Compound & Case & Functional & Remark & Initial-state O 1s core-level binding energy shift relative to the O average in the defect-free film [eV] & O 1s binding energy shift in the initial-state approximation, relative to the same atom without the defect [eV] \\
\hline
low-density a-InGaZnO4 model with ρ = 4.75 g·cm⁻³ & O atom (bonded to 1 Ga and 2 Zn; 3.69 Å from the defect) at an O vacancy holding two H (charge +2; as one H on metal and a hydroxyl; the missing O was bonded to 1 In, 1 Ga and 1 Zn; nearest metals Ga at 1.8 Å, In at 2.1 Å, Zn at 2.6 Å, Ga at 3.1 Å and Zn at 3.8 Å) & r²SCAN & not checked against measurements; a learned potential made the glass; without the cell's charged background, about 0.2 eV higher per unit of positive charge; with the core hole its sign may differ & -0.04 & 0.02 \\